formula & space group & case & functional & remark & result \\
\hline
La2Zr2O7 & Fd-3m & Ce on La's site & r²SCAN with HSE06 band edges & - & full width at half maximum of the emission band at 300 K for hole capture at charge 0 0.59 eV \\
B20 RuGe & P2$_{1}$3 & V$_\text{Ru}$ defect & hybrid DFT (HSE06) & - & (0/-) defect level above the top of the valence band 0.00 eV; (0/-) defect level below the bottom of the conduction band 0.61 eV; (-/2-) defect level above the top of the valence band 0.03 eV; (-/2-) defect level below the bottom of the conduction band 0.58 eV \\
(20$\bar{1}$) monoclinic V$_{2}$Se$_{3}$ surface & C2/m & outermost layer Se, subsurface Se and Se, from the bulk band edges & r²SCAN+rVV10 & - & CBM depth below vacuum 5.15 eV \\
InSe2 & C2/m & (001) surface, ending in Se over In & r²SCAN+rVV10 & - & shift of the outer Se atoms toward the vacuum, relative to the slab midplane 0.00 Å \\
Cu2GeSe3 & Cc & N on Se's site, site 4a at 0.38 0.08 0.13, in the growth that favours it most & r²SCAN with HSE06 band edges & further charges may be stable & formation energy (charge -1, Fermi level at VBM) 2.52 eV \\
Cd2ZnTe2Se & Cmc21 & (310) surface, ending in CdTe over CdZnTeSe, from the bulk band edges & r²SCAN+rVV10 & - & ionization potential 5.62 eV \\
(100) tetragonal ordered Mg$_{0.5}$Zn$_{0.5}$Ir$_{2}$Ga surface & P4/mmm & outermost layer MgIr$_{2}$Ga, subsurface Ir$_{2}$ZnGa and, on the other side, outermost layer Ir$_{2}$ZnGa, subsurface MgIr$_{2}$Ga & DFT (r2SCAN) & - & average surface energy 2.04 J m⁻²; half the trace of the mean surface stress tensor (tensile positive) 3.7 N/m \\
(0001) rhombohedral Li$_{3}$Ga$_{2}$ surface & R$\bar{3}$m & outermost layer Li, subsurface Li and Ga and, on the other side, outermost layer Li, subsurface Ga & DFT (r2SCAN) & - & average surface energy 0.66 J m⁻²; half the trace of the mean surface stress tensor (tensile positive) 0.6 N/m \\
rhombohedral manganese selenophosphate (MnPSe$_{3}$) & R$\bar{3}$ & (01$\bar{1}$2) face, outermost layer P, subsurface 2 Se, from the bulk band edges & r²SCAN+rVV10 & - & CBM depth below vacuum 4.20 eV \\
rhombohedral CdIn$_{4}$P$_{4}$Se & R3m & F$_\text{Se}$ defect & hybrid DFT (HSE06) & further charges may be stable & (+/-) defect level above the top of the valence band 1.21 eV; (+/-) defect level below the bottom of the conduction band 0.04 eV \\
Ag2GeO3 & P212121 & Sb on Ge's site & r²SCAN with HSE06 band edges & - & unpaired electron number in the q = +1 state 0.00; unpaired electron number in the q = 0 state 1 \\
Hf2SnC MAX phase & P63/mmc & (0001) surface, ending in Sn over Hf and, on the other side, ending in Hf over C & DFT (r2SCAN) & - & average surface energy 1.91 J m⁻²; half the trace of the mean surface stress tensor (tensile positive) 2.4 N/m \\
monoclinic Mg$_{4}$SnSe$_{6}$ & Cc & Sb$_\text{Sn}$ defect, in the growth that favours it most & r²SCAN+rVV10 with HSE06 band edges & further charges may be stable & midgap formation energy 0.49 eV \\
fergusonite terbium orthotantalate & - & Cl$_\text{O}$ defect, site 8f at 0.16 0.29 0.66 & r²SCAN with HSE06 band edges & further charges may be stable & unpaired electron number in the q = +1 state 0.00; unpaired electron number in the q = 0 state 1; unpaired electron number in the q = -1 state 0.00 \\
(101) tetragonal MgRh$_{3}$Al$_{2}$ surface & P4/mmm & outermost layer RhAl, subsurface MgRh & DFT (r2SCAN) & - & WF 3.99 eV \\
YAl3Cl12 & P3112 & (10-12) surface, ending in Cl over Cl and 2 Cl, from the bulk band edges & r²SCAN+rVV10 & - & ionization potential 8.24 eV \\
AgHg2AlTe4 & I-42m & Ag on Hg's site, in the growth that favours it most & r²SCAN+rVV10 with HSE06 band edges & - & formation energy (charge 0, Fermi level at VBM) 0.64 eV; formation energy (charge -1, Fermi level at VBM) 0.69 eV \\
AgIn2PSe2 & I-4m2 & F on Se's site & r²SCAN+rVV10 with HSE06 band edges & - & (+/0) defect level above the top of the valence band 0.85 eV; (+/0) defect level below the bottom of the conduction band 0.01 eV \\
trigonal palladium thiophosphate (Pd$_{3}$P$_{2}$S$_{8}$) & P$\bar{3}$m1 & S$_\text{i}$ defect & r²SCAN+rVV10 with HSE06 band edges & - & unpaired electron number in the q = +2 state 0.00; unpaired electron number in the q = +1 state 1; unpaired electron number in the q = 0 state 0.00; unpaired electron number in the q = -1 state 1 \\
(001) monoclinic Pt$_{2}$GaSn surface & P2$_{1}$/m & outermost layer Ga, subsurface 2 Pt & DFT (r2SCAN) & - & shift of the outer Ga atoms toward the vacuum, relative to the slab midplane -0.21 Å \\
chalcopyrite ZnSnP2 & I-42d & Al on Sn's site & r²SCAN with HSE06 band edges & - & (0/-) defect level above the top of the valence band 0.04 eV; (0/-) defect level below the bottom of the conduction band 1.63 eV \\
monoclinic SrTe$_{2}$F$_{10}$ & C2/c & Sb$_\text{Te}$ defect & r²SCAN+rVV10 with HSE06 band edges & - & (+/-) defect level above the top of the valence band 2.91 eV; (+/-) defect level below the bottom of the conduction band 3.65 eV \\
Fe3Ge & Fm-3m & (110) surface, ending in Fe3Ge over Fe3Ge & DFT (r2SCAN) & - & direction-averaged surface stress (tensile positive) 2.0 N/m \\
tetragonal ordered In$_{0.5}$Ga$_{0.5}$N & I$\bar{4}$2d & N$_\text{In}$ defect & r²SCAN with HSE06 band edges & - & unpaired electron number in the q = +2 state 0.00; unpaired electron number in the q = +1 state 1 \\
(10$\bar{1}$) monoclinic Sr$_{5}$YSe$_{6}$ surface & C2/m & outermost layer Se, subsurface Sr$_{5}$YSe$_{4}$ & r²SCAN+rVV10 & - & shift of the outer Se atoms toward the vacuum, relative to the slab midplane 0.02 Å \\
(100) orthorhombic CrNiP surface & Pnma & outermost layer Cr, subsurface Ni & DFT (r2SCAN) & - & direction-averaged surface stress (tensile positive) -0.2 N/m \\
(01$\bar{1}$1) δ-Pd$_{2}$Al$_{3}$ surface & - & outermost layer Al, subsurface Pd & DFT (r2SCAN) & - & shift of the outer Al atoms toward the vacuum, relative to the slab midplane -0.39 Å \\
monoclinic V$_{2}$O$_{3}$(SeO$_{3}$)$_{2}$ & P2$_{1}$/c & - & r²SCAN+rVV10 & - & theoretical monolayer energy gap 2.35 eV \\
(001) orthorhombic LaAsS surface & Pnma & outermost layer LaS, subsurface As & DFT (r2SCAN) & - & surface energy 1.03 J m⁻² \\
RbLiF2 & C2/c & (110) surface, ending in LiF over RbF & DFT (r2SCAN) & - & position of filled surface states above the valence band edge 0.82 eV; direction-averaged surface stress (tensile positive) 0.5 N/m \\
(101) tetragonal SrIrPdGaSn surface & P4/nmm & outermost layer a half-occupied layer of Sr, subsurface PdGa & DFT (r2SCAN) & - & surface energy 1.03 J m⁻² \\
(001) triclinic Sr$_{2}$Ni(SeO$_{3}$)$_{3}$ surface & P$\bar{1}$ & outermost layer O, subsurface Se, O, O and O & r²SCAN+U & - & shift of the outer O atoms toward the vacuum, relative to the slab midplane -1.00 Å \\